First-principles data

formula; space group; system; functional; net spin moment of the cell [μB]; largest spin moment on one atom [μB]
Hg2Zn4Se5Te; P3m1; Tl substituting for Hg (next to 4 Se), 16.7% Tl; WC; 0.924; 0.195